First-principles data

Within G0W0 with spin-orbit coupling, ordered CaCd0.5Zn0.5ZrTiO6 (P42) is found to have a theoretical band gap of 4.67 eV.
Fe5Co2B2 (I41/amd) was studied in DFT (r2SCAN), where its theoretical band gap equals 0.00 eV.
MgIn2SnN4 (Pmn21) was studied in hybrid DFT (HSE06), where its theoretical band gap equals 1.51 eV.
Within DFT (r2SCAN), Cd9O2S7 (P-4m2) is found to have a theoretical band gap of 0.80 eV.